{"compound": "NiRuIr2", "space_group": "Pmmm, no. 47", "method": "r²SCAN", "quadrupole coupling size (Ru) [MHz]": 4.77, "highest NQR line (Ru) [MHz]": 1.38, "field gradient Vzz (Ir) [×10²¹ V/m²]": 4.32, "field gradient's asymmetry (Ir)": 0.56, "quadrupole coupling size (Ir) [MHz]": 85.2, "highest NQR line (Ir) [MHz]": 44.8}